Relaxed structures from a DFT study of the gas-phase protolysis InHCl2 + H2 → InH2Cl + HCl

They can include metastable forms and fragments. Learned potentials proposed many of the starting structures.

The products' complex (2 Cl, 3 H and 1 In atoms, singlet), relaxed in ωB97X-D3(BJ):
6
pbc="F F F"
In -0.393 -0.008 -0.88
Cl 1.284 -0.972 1.203
Cl -0.863 1.613 0.808
H 0.81 0.545 -1.948
H -1.546 -1.259 -0.883
H 0.708 0.083 1.699
